Computed values

Calculations on Li2PbSi [P63/mmc] (at 0.5 GPa) with LAK (remark: doubtful) yield a mean density of states in a window of roughly ±0.2 eV centred on E_F of 0.354 states/eV per atom.
Calculations on bcc columbium with GGA-PBEsol yield a mean density of states in a window of roughly ±0.2 eV centred on E_F of 1.503 states/eV per atom and a mean Fermi velocity ⟨v_F⟩ of 5.655 10⁵ m/s.
Calculations on Zr2SSe3 [P3m1] (on the lattice of Mo2SSe3) with rSCAN yield a mean density of states in a window of roughly ±0.2 eV centred on E_F of 0.472 states/eV per atom.
With rev-vdW-DF2, we obtain for B2 IrAl (remark: doubtful) a mean density of states in a window of roughly ±0.2 eV centred on E_F of 0.285 states/eV per atom.
Calculations on AgCuPdGe [F-43m] with GGA-PBEsol yield a mean density of states in a window of roughly ±0.2 eV centred on E_F of 0.401 states/eV per atom, a mean Fermi velocity ⟨v_F⟩ of 7.264 10⁵ m/s, an arithmetic mean of the Voigt and Reuss shear moduli of 20.00 GPa, an E_VRH of 57.30 GPa, a c11 of 143.7 GPa and a c12 of 139.3 GPa.
With GGA-PBE, we obtain for rock-salt vanadium(IV) carbide [Fm3̄m, no. 225] a mean density of states in a window of roughly ±0.2 eV centred on E_F of 0.573 states/eV per atom and a mean Fermi velocity ⟨v_F⟩ of 4.600 10⁵ m/s.
Calculations on LiAg₇ [Fm3̄m, no. 225] with SCAN (remark: doubtful: the k-mesh, or the interpolation on it, may be too coarse) yield a mean density of states in a window of roughly ±0.2 eV centred on E_F of 0.280 states/eV per atom.
With GGA-PBEsol, we obtain for LaScIr₄ [F4̄3m, no. 216] a mean density of states in a window of roughly ±0.2 eV centred on E_F of 0.623 states/eV per atom.